[VO(NH$_2$OH)(H$_2$O)$_4$]²⁺(aq), distorted octahedral, doublet, ligand bound by 1 O on N, protonated at amine N; ligand, in any protonation state: hydroxylamine / ωB97M-V/SMD//B3LYP-D4 with no outer waters / Wiberg bond order from V to the ligand's O on N: 0.55 / Wiberg bond index (WBI) of the V–oxo bond: 2.12 / minimum V–water Wiberg bond order: 0.17 / V–H₂O Wiberg bond order (highest value): 0.34